AlPd2Nb (P4/mmm, no. 123) by SevenNet-0 (machine-learned potential) → bulk modulus K 137 GPa
PdPtS2 (I4122) by r2SCAN → bulk modulus K 127 GPa
Hf2Zr2CN3 (Cmmm) by MACE-MPA-0 (machine-learned potential) → bulk modulus K 265 GPa
WZrHf2N4 (P3m1, no. 156) by MACE-MPA-0 (machine-learned potential) → bulk modulus K 247 GPa
BiNa2LiBr6 (R3, no. 146) by PBEsol → bulk modulus K 11 GPa
ordered ZnGe0.5Si0.5P2 (I-4, no. 82) by PBEsol → bulk modulus K 88 GPa
Zr3ScO (Pm-3m, no. 221) by LDA → bulk modulus K 134 GPa
CdAgCuSiS2Te2 (C2, no. 5) by PBEsol → bulk modulus K 59 GPa
LaSc4P4As (Imm2) by PBEsol → bulk modulus K 92 GPa
Li3H2F (Immm, no. 71) by PET-MAD-S 1.6 (machine-learned potential) → bulk modulus K 47 GPa
TiScO (P4/nmm, no. 129) by HSE06 → bulk modulus K 161 GPa
TiNbCN (P4/mmm) by PBEsol → bulk modulus K 308 GPa